crystal  system  functional  germanium-73 quadrupole coupling constant (QCC) [MHz]  spin-up minus spin-down electron count in the atom's Voronoi cell [electrons]
tetragonal germanium dioxide  (Si(Ge) + V(Ge)) complex, charge -3, spin 1/2, about C1 symmetry, nucleus: Ge with 6 O at 1.88 to 1.93 Å, 3.16 Å from the atom with the most spin  PBEsol on HSE06 geometries  15.5  -0.001